DFT results

Cu (No. 225), ordered alloy with Sc substituting for 1 of 16 Cu atoms, neutral Cu15Sc cell of symmetry Im-3m, in tension along [110], other stresses relaxed by DFT (PBEsol) (remark: not checked against measurements; earlier instabilities weren't tested) => ideal tensile strength (first maximum of the true stress) 4.29 GPa, nominal tensile strain at the stress maximum 6.2 %, relative change in ideal tensile strength (ITS) compared with the undoped material -24.4 %